YIr2Si2 [P4/nmm], neutral Ir-on-Y antisite, 30-atom cell, from the pure elements; r²SCAN (remark: doubtful: it includes the strain energy of another functional's geometry); formation energy 4.8 eV